When AgCl6CsRu (P312) is calculated with CAM-B3LYP, the total magnetic moment per atom is 0.2 μB/atom. We ran vdW-DF2 on Co7Ti (Fm-3m) and found that its total magnetic moment per atom is 0.9 μB/atom. We ran DFT-r2SCAN on C8Cr3Hf2Ta3 (P2/m) (+4.5% uniaxial strain parallel to [001]) and found that its total magnetic moment per atom is 0.4 μB/atom. When Gd2Mn2O7 (C2/m) (-3.6% uniaxial strain along [100]) is calculated with MS-B86bl, the total magnetic moment per atom is 1.8 μB/atom. We ran BEEF-vdW on Gd2BiO2 (I4/mmm) (+3% shear strain between [100] and [001]) and found that its total magnetic moment per atom is 2.8 μB/atom. When Np3Se4 (I-43d) is calculated with DFT (LDA), the total magnetic moment per atom is 1.9 μB/atom. We ran DFT-r2SCAN on Ti2FeIr2CoAl2 (P-4m2) and found that its total magnetic moment per atom is 0.1 μB/atom. When MnRuZn4 (Immm) is calculated with DFT (LDA) (remark: not the ground state), the total magnetic moment per atom is 0.6 μB/atom.